Calculated properties

r2SCAN+rVV10 gives K8CaSe6 (space group I-42m) a reflectance (450 nm) of 10 %, a reflectance (550 nm) of 8 %, a reflectance (633 nm) of 28 % and a reflectance (650 nm) of 31 %.

hybrid DFT (HSE06) predicts that SnTcF6 (space group R-3) has a calculated band gap of 3.74 eV.

DFT (r2SCAN) gives SrMgZn2Ga2 (space group P-3m1) a shear modulus of 35.6 GPa, a Young's modulus of 88.0 GPa, a Poisson ratio of 0.23, a density of 5.13 g/cm³, a hydrostatic bulk modulus of 53.7 GPa and a universal anisotropy index of 0.78.

r2SCAN shifted to the HSE06 gap predicts that CaCeReH6 (space group F-43m) has a refractive index at long wavelengths of 2.34, an electronic permittivity of 5.48, a refractive index at 589 nm of 2.46, a Abbe number of 11, an onset of direct absorption at 1 per μm of 2.90 eV and a calculated onset above band gap of 0.26 eV.